First-principles data

BEEF-vdW run on Na₂Co₂SnSe₅ (C2) finished: formation energy = -0.5 eV/atom
r²SCAN+rVV10 run on ZrSnS3 (Pnma) finished: formation energy = -1.3 eV/atom
PBE run on ZrS₂Cl₂ (C2/m) finished: formation energy = -1.4 eV/atom
r²SCAN+U run on SrCaFeNbO₆ (F4̄3m) finished: formation energy = -2.9 eV/atom
r²SCAN run on Ca₂FeAlPO₃ (P4/nmm) finished: formation energy = -2.5 eV/atom
r²SCAN+U run on NiMnO₂ (Fd3̄m) finished: formation energy = -1.6 eV/atom
r²SCAN run on ScNiSi₂ (Cmcm) finished: formation energy = -0.8 eV/atom
r²SCAN+rVV10 run on Cs₂HgPdF₆ (I4/mmm) finished: formation energy = -2.2 eV/atom
r²SCAN+U run on Na2CuNiO4 (C2/m) finished: formation energy = -1.3 eV/atom
r²SCAN+U run on Na₂NiTiO₄ (P2/m) finished: formation energy = -2.3 eV/atom
r²SCAN run on Mg₂Ni₃O₅ (R3̄m) finished: formation energy = -1.9 eV/atom
r²SCAN+U run on MgMoO₃(SeO₃) (P2₁3) finished: formation energy = -1.9 eV/atom